{"formula": "InGaZnO4 (amorphous, quench rate = 270 K/ps)", "case": "O atom (bonded to 2 In and 1 Ga; 3.27 Å from the defect) at interstitial H (charge +1; as a hydroxyl; nearest metals Zn at 2.4 Å, Zn at 2.6 Å, In at 2.7 Å, Ga at 3.0 Å and In at 3.0 Å)", "xc": "LAK on r2SCAN geometries", "remark": "such values missed their lab check; a learned potential made the glass; includes a lasting rearrangement of the glass", "¹⁷O C_Q [MHz]": 4.19}